crystal	system	functional	remark	result
gaseous indium triiodide (InI3)	I atom (bonded to In; one of 3 alike), isolated molecule	all-electron r2SCAN ΔSCF on r2SCAN+rVV10 geometries	its lab check passed, but lacked some of these elements	core-level I 3d5/2 binding-energy shift (relative to I bonded to H in gaseous HI) -1.15 eV
bare Cu(111) surface	I atom (bonded to 3 Cu of the surface; one of 3 alike) of reacted InI3 (split into In (on Cu) and 3 × I (on Cu)), coverage 1.14 per nm²	r2SCAN ΔSCF on r2SCAN+rVV10 geometries	not checked against measurements; other products may be lower	core-level I 3d5/2 binding-energy shift (relative to I bonded to In in gaseous InI3, after adding the adsorbate-free surface's work function) -2.07 eV; initial-state part of the I 3d5/2 shift (relative to I bonded to In in gaseous InI3, after adding the adsorbate-free surface's work function) 0.46 eV; final-state (screening) part of the I 3d5/2 shift (relative to I bonded to In in gaseous InI3, after adding the adsorbate-free surface's work function) -2.53 eV
bare cubic TaN(100), distorted	I atom (bonded to Ta of the surface; one of 2 alike) of reacted SiI4 (split into I2Si (on Ta) and 2 × I (on Ta)), coverage 0.65 per nm²	RPBE ΔSCF on r2SCAN+rVV10 geometries	not checked against measurements; the thin slab distorts; the surface is metastable, as it has a lower form; the slab is probably too thin, so it may be 0.4 eV off; other products may be lower	core-level I 3d5/2 binding-energy shift (relative to I bonded to Si in gaseous SiI4, after adding the adsorbate-free surface's work function) -3.89 eV
(101) surface of α-cristobalite SiO2 with a single-silanol density of 4.9 nm⁻²	I atom (in a molecule with no bond to the surface; bonded to 5 F) of intact adsorbed IF5, coverage 0.61 per nm²	PBEsol ΔSCF on r2SCAN+rVV10 geometries	not checked against measurements	core-level I 3d5/2 binding-energy shift (relative to I bonded to 5 F in gaseous IF5) -1.16 eV